orthorhombic ordered W0.5Mo0.5O3 (Pmm2), (010)-plane biaxial strain: +0.5% by PBE (remark: doubtful: the gap is so narrow that the bands may be inverted) → hole mass (harmonic mean over directions) 1.695 m_e
Sc2O2Te (I4/mmm) by rSCAN → hole mass (harmonic mean over directions) 0.378 m_e
monoclinic HfZrTi2O8 (C2/m), (100)-plane biaxial strain: +1% by PBEsol → hole mass (harmonic mean over directions) 2.001 m_e, energy relative to the unstrained cell 2.070 meV/atom, mean in-plane stress, positive in tension 3.055 GPa
trigonal YScAl2O6 (P-3m1) by PBE → hole mass (harmonic mean over directions) 1.198 m_e, shear modulus (Hill average) 90.82 GPa, Young's modulus (Hill average) 233.6 GPa, elastic constant C11 274.2 GPa, elastic constant C12 122.0 GPa
1T-tin diselenide, +1.8% [1-100]/[0001] shear strain by r²SCAN+D3(BJ) (remark: doubtful) → hole mass (harmonic mean over directions) 0.948 m_e
Ca2ZrTiO6 (Fm-3m), on the lattice of Sr2ZrTiO6 by LAK → hole mass (harmonic mean over directions) 1.311 m_e
K2BaGeO4 (I-4), at 12 GPa by WC → hole mass (harmonic mean over directions) 1.737 m_e
ScInN2 (R-3m) by LDA → hole mass (harmonic mean over directions) 0.411 m_e